First-principles data

At the r2SCAN meta-GGA level, Ba₂SrWO₆ [P2₁/c] shows a net magnetization of 0.00 Bohr magnetons per atom.
At the r2SCAN meta-GGA level, NaCl-type ZrSe shows a net magnetization of 0.00 Bohr magnetons per atom.
According to r²SCAN+U, MgNiF₅ [P1̄] has a net magnetization of 0.14 Bohr magnetons per atom.
At the r2SCAN meta-GGA level, ZrRe₄Si₂ [Cmmm] shows a net magnetization of 0.00 Bohr magnetons per atom.
At the r2SCAN meta-GGA level, Cu₂ZrCl₆ [P3̄] shows a net magnetization of 0.00 Bohr magnetons per atom.
According to r2SCAN meta-GGA, MgZrF₆ [Pn3̄] has a net magnetization of 0.00 Bohr magnetons per atom.
At the r2SCAN meta-GGA level, LiIrAl₂ [Fm3̄m] shows a net magnetization of 0.00 Bohr magnetons per atom.
According to r2SCAN meta-GGA, Cs₃TaSnP₄ [Cmm2] has a net magnetization of 0.00 Bohr magnetons per atom.
At the r2SCAN meta-GGA level, Li₇GaSi₂ [R3̄m] shows a net magnetization of 0.00 Bohr magnetons per atom.
At the r2SCAN meta-GGA level, W₂TcBe₃ [P6₃/mmc] shows a net magnetization of 0.00 Bohr magnetons per atom.
At the r²SCAN+rVV10 level, Tl₂PbHgF₆ [R3] shows a net magnetization of 0.00 Bohr magnetons per atom.
According to r2SCAN meta-GGA, HgPdF4 [I4/mcm] has a net magnetization of 0.00 Bohr magnetons per atom.
According to r2SCAN meta-GGA, GdRhPb₂ [Cmcm] has a net magnetization of 0.00 Bohr magnetons per atom.
At the r2SCAN meta-GGA level, Ba₄S₃Cl₂ [Cmcm] shows a net magnetization of 0.00 Bohr magnetons per atom.
At the r2SCAN meta-GGA level, Sc₂Ti₂Fe₂P₃ [Amm2] shows a net magnetization of 0.00 Bohr magnetons per atom.
At the r2SCAN meta-GGA level, Ca₂MgAs₂ [Cmc2₁] shows a net magnetization of 0.00 Bohr magnetons per atom.
According to r2SCAN meta-GGA, BaCoO₂ [P3₁21] has a net magnetization of 0.00 Bohr magnetons per atom.
According to r2SCAN meta-GGA, Ce₃Y₄O₁₂ [P1̄] has a net magnetization of 0.00 Bohr magnetons per atom.
At the r2SCAN meta-GGA level, Gd₂Ir₃PtSi₄ [P4̄m2] shows a net magnetization of 0.00 Bohr magnetons per atom.
At the r2SCAN meta-GGA level, Ba2SrMoO6 [C2/m] shows a net magnetization of 0.00 Bohr magnetons per atom.
At the r2SCAN meta-GGA level, LiHoO₂ [R3̄m] (remark: 4f moments left out) shows a net magnetization of 0.00 Bohr magnetons per atom.
At the DFT (PBE) level, Ca₂PdPb [Fm3̄m] shows a net magnetization of 0.00 Bohr magnetons per atom.
According to r2SCAN meta-GGA, LaZnSn₂ [P4/nmm] has a net magnetization of 0.00 Bohr magnetons per atom.
At the r2SCAN meta-GGA level, KAlICl₃ [Pna2₁] shows a net magnetization of 0.00 Bohr magnetons per atom.